| Formula | Space group | Functional | Remark | Result |
|---|---|---|---|---|
| rubidium thallium neptunium fluoride RbTl₂NpF₈ | I4̄m2 | r²SCAN | - | absolute value of the spin moment μS at the Np site (SOC included) 1.70 μ_B; total spin magnetic moment with spin-orbit coupling 1.88 μB per formula unit |
| calcium iron ruthenium boride Ca₂FeRuB₂ | P4̄m2 | r2SCAN+rVV10 | metallic, and in good metals electrons carry most of the heat | bulk/shear modulus ratio 1.26; longitudinal acoustic velocity 4.95 km s⁻¹; shear-wave speed cs 3.08 km s⁻¹; average acoustic velocity 3.39 km s⁻¹; TD 380 K; theoretical minimum κL 0.87 W/mK |
| TiSn3O8 | Immm | r2SCAN shifted to the HSE06 gap | - | refractive index extrapolated to infinite wavelength 2.05; high-frequency dielectric constant 4.19; real refractive index (589 nm) 2.10; long-wavelength birefringence 0.134; optical anisotropy Δn (589 nm) 0.142; V-number 27 |
| TlZnPuS3 | Cmcm | r2SCAN+rVV10 | - | hole eff. mass (c direction) 0.65 m₀; effective hole mass parallel to a 2.8 m₀; hole effective mass along b 38 m₀ |
| intermetallic MnPtCuZn | F4̄3m | r²SCAN | - | enthalpy of formation -0.37 eV/atom |
| potassium sodium yttrium bromide K₂NaYBr₆ | P2₁/c | r2SCAN+rVV10 shifted to the HSE06 gap | - | refractive index extrapolated to infinite wavelength 1.74; high-frequency dielectric constant 3.03; real refractive index (589 nm) 1.77; long-wavelength birefringence 0.005; optical anisotropy Δn (589 nm) 0.006; V-number 33 |
| potassium gadolinium copper selenide KGd₂CuSe₄ | Cmcm | r2SCAN+rVV10 | - | hull distance 0.0 meV per atom; cohesion energy 4.80 eV/atom; calculated density 5.92 g/cm³ |
| magnesium platinum aluminum germanide Mg₃PtAl₃Ge₂ | P6̄2m | r²SCAN | - | electric field gradient (EFG) Vzz at magnesium nuclei -0.92 ×10²¹ V/m²; EFG asymmetry (Mg) 0.10; abs(CQ) for Mg 4.45 MHz; highest nuclear quadrupole resonance frequency of magnesium 1.33 MHz; electric field gradient (EFG) Vzz at aluminum nuclei 1.36 ×10²¹ V/m²; EFG asymmetry (Al) 0.72 |
| calcium nickel rhodium carbide CaNiRh₂C | P4/mmm | r²SCAN | - | L* 81; a* coordinate in CIELAB color space 2; b* 9; CIELAB chroma C* 9 |
| C₅H₁₂BaCl₂O₁₁P₂ | C2/m | r2SCAN+rVV10 shifted to the HSE06 gap | - | lowest photon energy with direct absorption coefficient α_dir ≥ 1 μm⁻¹ 6.36 eV; theoretical absorption threshold measured from the band-gap energy 0.40 eV; lowest photon energy with direct absorption coefficient α_dir ≥ 10 μm⁻¹ 7.25 eV; direct optical absorption coefficient α at λ = 589 nm 0.00 per μm; ideal solar conversion efficiency of a 0.5 micron thick PV cell without phonon-assisted absorption 0.0 % |
| intermetallic Ba₉SrCa₂ | P4/mmm | r²SCAN | - | enthalpy of formation 0.01 eV/atom |
| intermetallic Rh₃InAl₂ | P4/mmm | r²SCAN | - | bulk resistivity times mean free path along the axis where the product is largest 17.9 ×10⁻¹⁶ Ω m² |
| cesium lead fluoride Cs₂PbF₅ | Immm | r²SCAN | - | electric field gradient (EFG) Vzz at cesium nuclei 6.78 ×10²¹ V/m²; EFG asymmetry (Cs) 0.05; abs(CQ) for Cs 0.563 MHz; highest nuclear quadrupole resonance frequency of cesium 0.121 MHz; electric field gradient (EFG) Vzz at lead nuclei 16.1 ×10²¹ V/m²; EFG asymmetry (Pb) 0.30 |
| LiO₈ | R3̄m | r2SCAN+rVV10 | - | hull distance 43 meV per atom; cohesion energy 3.07 eV/atom; calculated density 2.15 g/cm³ |
| Be₂Ac₂SiO₇ | P4̄2₁m | r2SCAN shifted to the HSE06 gap | - | no(589 nm) 1.84; refractive index along the c axis at 589 nm 1.82 |
| SnAg₂TeSe₂ | Cmc2₁ | r2SCAN+rVV10 | - | electron effective mass m* 0.06 m₀ |